| formula | system | theory | remark | result |
|---|---|---|---|---|
| formation of surface-bound CH₂CCHCHCHCHCC from adsorbed cyclo[CCCH₂CCHCHCHCH] on the Si termination of PtSi(011) (lattice constants b < a < c) | - | rev-vdW-DF2 | not checked against measurements | reaction energy with each species adsorbed separately -0.33 eV |
| otherwise Cl-passivated Si(001)-2×1 surface | reaction SiCl2(g) → SiCl2* (addition to dangling bonds; the Si atom bridges the two sites) at the two atoms of one dimer (bare Ge and bare Ge), 2.36 nm² cell | RPBE//r2SCAN+rVV10 | not checked against measurements | reaction energy ΔE, separated reactants → product -0.88 eV |
| clean Cu(111) surface | reaction 2 CH3SO3* → C2H6SO3* + SO3* at a full inhibitor layer of methanesulfonic acid (bound by MeSO3H → CH3SO3* + ½ H2; 5.4 per nm²), 1.48 nm² cell | rev-vdW-DF2//r2SCAN+rVV10 | r2SCAN+rVV10 missed its lab check on layers' densities and losses; other bonds change too; the products may lie far above their lowest places | reaction energy to the adsorbed products 0.90 eV |
| H atom transfer from adsorbed CH₃O to the Al-terminated θ-CuAl₂(001) surface, leaving HCHO* | - | r2SCAN+rVV10//rev-vdW-DF2 | not checked against measurements | reaction energy with each species adsorbed separately 0.27 eV |
| reaction step from MoOF₄* and SiH₃* to MoOF₃* and SiH₃F* on the Mo(110) facet | - | rev-vdW-DF2 | this method puts whole depositions too far uphill | reaction energy with each species adsorbed separately -0.78 eV |
| BPSG with an atomic ratio B:P:Si = 3:2:14 (modeled as Si₂₈B₆P₄O₇₅) | reaction B-O + H2 → B-H + H-O of one molecule with one B-O bond, at one 1.36 Å bond picked for a low product, with the attacked B bonded to 3 O, and the leaving O to 1 B and 1 Si at an angle of 149° to the bond | rev-vdW-DF2 on r2SCAN+rVV10 geometries | the same calculation in r2SCAN+rVV10 missed its lab check on reaction energies; the glass is a bond-switching model; other bonds change too | ΔE_r with respect to the isolated gas molecule and the empty glass host (exothermic if < 0) 0.42 eV |
| bare TiN(100) | reaction [C4H12NSi]* + Mo(NMe2)4 → NMe2* + [C4H12NSi]Mo(NMe2)3* (Mo(NMe2)4 = tetrakis(dimethylamido)molybdenum) at a full inhibitor layer of bis(dimethylamino)dimethylsilane (bound by SiMe2(NMe2)2 → SiC4H12N* + C2H6N*; 1.1 per nm²), 1.78 nm² cell | r2SCAN+rVV10 | not checked against measurements; its electronic state is in doubt | energy of the adsorbed products relative to the separated reactants 0.89 eV |
| OH-terminated amorphous HfO₂ (6.7 OH nm⁻²) | reaction O-H* + HfCp(NMe2)3 → O-Hf(C5H5)(NMe2)2* + HNMe2 (HfCp(NMe2)3 = (cyclopentadienyl)tris(dimethylamido)hafnium) at a full inhibitor layer of 3-hexyne (bound by hexyne + H* → C6H11*; 2.5 per nm²), less one molecule per cell,, 1.19 nm² cell | ωB97M-V//r2SCAN+rVV10 | not checked against measurements; a spectator ligand has slipped on or left its metal; one patch of a glass that a learned potential made | energy of the adsorbed products relative to the separated reactants -1.22 eV |
| the reaction CH2* + O* → CH* + OH* on W(110) | - | RPBE//rev-vdW-DF2 | not checked against measurements | reaction energy with each species adsorbed separately 0.37 eV |
| reaction star-C4* → CCC* + C* on Al/Ir-terminated IrAl(110) | star-C4: three bare carbon atoms around a fourth | r2SCAN+rVV10//rev-vdW-DF2 | not checked against measurements | reaction energy with each species adsorbed separately -0.81 eV |
| decomposition of surface-bound CH₃CH₂CH₂C to surface-bound CH₂CH₂CH₂C and hydrogen adatom on Ru(0001) | - | r2SCAN+rVV10//rev-vdW-DF2 | not checked against measurements | reaction energy with each species adsorbed separately -0.43 eV |
| cyclo[C(CHCH₃)CHCHCHCH](ads) + O(ads) → cyclo[C(CHCH₂)CHCHCHCH](ads) + OH(ads) on Rh(211) | - | rev-vdW-DF2 | not checked against measurements | reaction energy with each species adsorbed separately -0.46 eV |